Task: estimate the DFT-PBEsol result for a substitutional iron impurity at the vanadium site (Fe_{V}) in Ba2VS4 [No. 139] (1 in 5) (remark: doubtful).
Answer: energy of substitution 2.10 eV

Task: estimate the DFT (r2SCAN) result for Lu6IrTe2 [No. 189].
Answer: calculated E_g 0.00 eV

Task: estimate the MEAM (force field) result for Mn4FeNi5 [No. 12].
Answer: G_VRH 32.91 GPa, Hill-averaged Young's modulus 92.07 GPa, Poisson's ratio from the Hill-averaged bulk and shear moduli 0.399, aggregate compressional wave velocity V_P 4.942 km/s, shear sound speed (polycrystalline) 2.027 km/s and Debye temperature from elastic constants 300.1 K

Q: What does SevenNet-l3i5 (machine-learned potential) give for Ti3Mo3Ge2Si [No. 189]?
A: The wavenumber of the lowest-lying optical phonon at the Brillouin zone centre (negative if imaginary) is 114.9 cm-1.

Q: What does AM05 give for a Sc5PdNi4(110) slab [No. 123] (8.9 Å film)?
A: The DOS within ~0.2 eV of E_F is 0.689 states/eV per atom.

Q: What does hybrid DFT (HSE06) give for neutral molybdenum on the zirconium site (Mo_{Zr}) in ZrNbMo [No. 74] (36-atom cell, from the pure elements) (remark: doubtful: it includes the strain energy of another functional's geometry)?
A: The formation energy is 1.03 eV.

Task: estimate the SCAN0 result for a neutral Se-on-Te antisite (site 1 of 4) in Mo2VSe2Te4 [P3m1] (36-atom cell).
Answer: total magnetization of the cell 4 Bohr magnetons and highest spin magnetic moment among all atomic sites 1.403 Bohr magnetons

Q: What does DFT-PBEsol give for SbAsP6 [R3]?
A: The single-crystal elastic constant C33 is 40.58 GPa, the single-crystal elastic constant C44 is 39.53 GPa, the highest Γ-point phonon frequency of the simulation cell is 399.4 cm-1, the mixing energy relative to AsP3 and SbP3 in the R3 structure is 9.771 meV/atom, the Poisson's ratio from the Hill-averaged bulk and shear moduli is 0.311 and the aggregate compressional wave velocity V_P is 4.035 km/s.

Q: What does DFT-PBEsol give for a neutral titanium vacancy defect (Vac_{Ti}) (next to 1 C and 3 N) in Ti8C2N3 [No. 12] (26-atom cell)?
A: The DOS within ~0.4 eV of E_F is 0.479 states/eV per atom.

Q: What does DFT (LDA) give for a neutral Zn vacancy in ScZnSn [Pnma] (24-atom cell, from the pure elements) (remark: doubtful: it includes the strain energy of another functional's geometry)?
A: The formation energy is 0.50 eV.

Task: estimate the MACE-MPA-0 (machine-learned potential) result for ZrPt4Hg2Au2 [No. 44].
Answer: atomic volume 17.7 Å^3/atom

Task: estimate the rMS-RPBEl result for a substitutional molybdenum impurity at the tungsten site (Mo_{W}) (site 1 of 2) in W2Ru3Ir3 [No. 187] (1 in 6).
Answer: DOS within ~0.4 eV of E_F 0.547 states/eV per atom

Task: estimate the DFT-PBEsol result for a FeCo2Se4(001) slab [No. 12] (5.3 Å film).
Answer: E_vac − E_F 5.07 eV

Q: What does DFT (LDA) give for a substitutional antimony impurity at the silicon site (Sb_{Si}) (site 2 of 3) in Y2RuIr3Si4 [No. 21] (1 in 12)?
A: The DOS within ~0.4 eV of E_F is 0.467 states/eV per atom.

Task: estimate the MS-B86bl result for a substitutional tellurium impurity at the selenium site (Te_{Se}) (site 2 of 6) in Cd4SiSe6 [No. 9] (1 in 24).
Answer: calculated widest band gap in the vicinity of the Fermi level 1.060 eV and calculated HOMO-LUMO energy gap ΔE_HL 1.060 eV
Experiment gives undoped Cd4SiSe6 (Cc) a band gap of 1.74 eV (single crystal, direct, photocurrent quantum yield spectra).

Task: estimate the DFT (LDA) result for a MoCS(010) slab [No. 36] (5.0 Å film).
Answer: E_vac − E_F 4.85 eV